Crystal  Symmetry  System  Theory  Volume [Å³ per atom]
SbAsSe₄  P1̄, No. 2  -  rev-vdW-DF2  26.8
Ti₄W₅  I4/mmm, No. 139  -  r2SCAN  16.1
Ca₂H₃Br  P3̄m1, No. 164  -  PET-OMat-S (machine-learned potential)  15.3
Ag₂SiSeTe₂  Cmc2₁, No. 36  -  r2SCAN  28.4
Ir₆Pt  C2/m, No. 12  -  PBEsol  14.2
C₈H₂Cl₄O₄  C2/m, No. 12  at p = 1.5 GPa  HSE06+D3  13.3
Cu₆AlGaPtO₈  F4̄3m, No. 216  -  r2SCAN  12.3
Kr  P63/mmc  at 2 GPa  CHGNet 0.3.0+D3(BJ) (machine-learned potential)  30.9